DFT results

When NaFeSe2 (#119) is calculated with LDA+SOC (remark: not the ground state), the near-Fermi-level density of states (DOS, window half-width ≈ 0.2 eV) is 0.875 states/eV per atom, the largest on-site spin moment is 0.390 μB and the magnitude of the largest atomic orbital magnetic moment is 0.019 μB.
When HfTaN (#31) (using the HfZrN cell parameters) is calculated with HSE, the near-Fermi-level density of states (DOS, window half-width ≈ 0.2 eV) is 0.305 states/eV per atom.